| crystal | system | theory | remark | thermochemical reaction threshold ΔE(0 K) [eV] |
|---|---|---|---|---|
| AlH + O⁻ channel of DEA to gaseous Al(O)H | - | r²SCAN-D4//ωB97X-D3(BJ) | not checked against measurements | 3.93 |
| gas-phase ion-pair formation e⁻ + Ru(MeCp)H → RuH⁺ + MeCp⁻ + e⁻ | - | r²SCAN-D4//ωB97X-D3(BJ) | not checked against measurements; a ground state's spin is unsure | 10.47 |
| gas-phase ion-pair formation e⁻ + NHiPr → MeCH=NH⁺ + CH3⁻ + e⁻ | parent molecule: isopropylaminyl radical | r²SCAN-D4//ωB97X-D3(BJ) | not checked against measurements | 9.99 |
| Br atom elimination from MoBr2(CO) upon gas-phase electron capture to leave the MoBr(CO)⁻ anion | - | PBE0-D3(BJ)//ωB97X-D3(BJ) | not checked against measurements | 1.46 |
| the gas-phase dissociative ionization e⁻ + BBr2I → BBr2⁺ + I + 2 e⁻ | - | r²SCAN-D4//ωB97X-D3(BJ) | not checked against measurements | 10.51 |
| H⁺ fragment ion production via e⁻ + GeH3(NCO) → GeH2(NCO) + H⁺ + 2e⁻ in the gas phase | - | PBE0-D3(BJ)//ωB97X-D3(BJ) | not checked against measurements | 17.02 |
| gas-phase dissociative ionization e⁻ + InBr3(OMe2) → InBr3⁺ + Me2O + 2 e⁻ | - | r²SCAN-D4//ωB97X-D3(BJ) | not checked against measurements | 10.94 |
| gas-phase dissociative ionization e⁻ + SrMe → Sr + CH3⁺ + 2 e⁻ | - | CCSD(T)//ωB97X-D3(BJ) | not checked against measurements | 11.14 |
| the gas-phase dissociative electron attachment e⁻ + ZrH2Cl → ZrHCl + H⁻ | - | B2GP-PLYP-D3(BJ)//ωB97X-D3(BJ) | not checked against measurements; a structure keeps a stray imaginary mode | 2.56 |
| gas-phase dissociative electron attachment e⁻ + HNEtMe → NHEt + CH3⁻ | parent molecule: ethylmethylamine | CCSD(T)//ωB97X-D3(BJ) | not checked against measurements | 3.36 |
| electron-impact fragmentation of CoCl2(NH2) gas into the cation CoCl(NH2)⁺ and the atomic anion Cl⁻ | - | PBE0-D3(BJ)//ωB97X-D3(BJ) | not checked against measurements; a ground state's spin is unsure | 7.91 |
| the gas-phase dissociative ionization e⁻ + RuCl2Br → RuClBr⁺ + Cl + 2 e⁻ | - | CCSD(T)//ωB97X-D3(BJ) | not checked against measurements | 11.99 |
| gas-phase dissociative ionization e⁻ + ZnMe(NCO) → ZnMe + NCO⁺ + 2 e⁻ | - | CCSD(T)//ωB97X-D3(BJ) | not checked against measurements | 16.45 |
| gas-phase dissociative electron attachment e⁻ + APTES → CH3CH2OSi(OCH2CH3)CH2CH2CH2NH2⁻ + OEt | parent molecule: (3-aminopropyl)triethoxysilane | ωB97M-V//ωB97X-D3(BJ) | not checked against measurements; a structure keeps a stray imaginary mode | 3.82 |
| the gas-phase dissociative ionization e⁻ + MoO2Cl(OiPr) → MoO2Cl⁺ + OiPr + 2 e⁻ | - | B2GP-PLYP-D3(BJ)//ωB97X-D3(BJ) | not checked against measurements | 13.60 |
| gas-phase ion-pair formation e⁻ + Zr(OiPr) → Zr⁺ + OiPr⁻ + e⁻ | - | r²SCAN-D4//ωB97X-D3(BJ) | not checked against measurements; an atom's spin-orbit lowering may be too small | 9.49 |
| gas-phase dipolar dissociation e⁻ + VH → V⁺ + H⁻ + e⁻ | - | ωB97M-V//ωB97X-D3(BJ) | not checked against measurements | 8.35 |
| gas-phase ion-pair formation e⁻ + SiHMeCl2 → SiHCl2⁻ + CH3⁺ + e⁻ | - | CCSD(T)//ωB97X-D3(BJ) | not checked against measurements | 11.43 |
| SiHBr + O⁻ channel of DEA to gaseous Si(O)HBr | - | ωB97M-V//ωB97X-D3(BJ) | not checked against measurements | 4.44 |
| PH(NCO) + H⁻ channel of DEA to gaseous PH2(NCO) | - | r²SCAN-D4//ωB97X-D3(BJ) | not checked against measurements | 2.39 |
| gas-phase ion-pair formation e⁻ + SeH(SMe) → Se(SMe)⁺ + H⁻ + e⁻ | - | PBE0-D3(BJ)//ωB97X-D3(BJ) | not checked against measurements | 10.60 |
| gas-phase ion-pair formation e⁻ + SiH2(OMe)2 → SiH(OMe)2⁺ + H⁻ + e⁻ | - | B2GP-PLYP-D3(BJ)//ωB97X-D3(BJ) | not checked against measurements | 9.69 |
| gas-phase dissociative ionization e⁻ + Nb(NEt2)3 → Nb(NEt2)2 + NEt2⁺ (rearranged) + 2 e⁻ | - | B2GP-PLYP-D3(BJ)//ωB97X-D3(BJ) | not checked against measurements | 8.43 |
| ReO + Br⁻ channel of DEA to gaseous ReOBr | - | B2GP-PLYP-D3(BJ)//ωB97X-D3(BJ) | not checked against measurements; a ground state's spin is unsure; lacks the spin-orbit correction | 0.84 |
| Cl atom elimination from SiHFClI upon gas-phase electron capture to leave the SiHFI⁻ anion | - | r²SCAN-D4//ωB97X-D3(BJ) | not checked against measurements | 2.45 |
| the gas-phase dissociative electron attachment e⁻ + Mo(MeCp)(CO)2 → Mo(CO)2 + MeCp⁻ | - | ωB97M-V//ωB97X-D3(BJ) | not checked against measurements; a ground state's spin is unsure | 2.85 |
| the gas-phase dissociative ionization e⁻ + MeNH2 → NHMe + H⁺ + 2 e⁻ | parent molecule: methylamine | r²SCAN-D4//ωB97X-D3(BJ) | - | 17.57 |
| gas-phase dissociative electron attachment e⁻ + AsH2(NHMe) → AsH2 + NHMe⁻ | - | ωB97M-V//ωB97X-D3(BJ) | not checked against measurements | 2.10 |
| Cl atom elimination from HfHCl3 upon gas-phase electron capture to leave the HfHCl2⁻ anion | - | r²SCAN-D4//ωB97X-D3(BJ) | not checked against measurements | 4.38 |
| gas-phase dissociative electron attachment e⁻ + AlH3(PMe3) → AlH2(PMe3) + H⁻ | - | CCSD(T)//ωB97X-D3(BJ) | not checked against measurements | 2.86 |
| dissociative ionization of gas-phase IrH2F by electron impact to give IrHF⁺ + H + 2e⁻ | - | PBE0-D3(BJ)//ωB97X-D3(BJ) | not checked against measurements | 12.42 |
| gas-phase ion-pair formation e⁻ + MoO2(acac) → MoO2⁺ + acac⁻ + e⁻ | acac: acetylacetonato | r²SCAN-D4//ωB97X-D3(BJ) | not checked against measurements | 11.10 |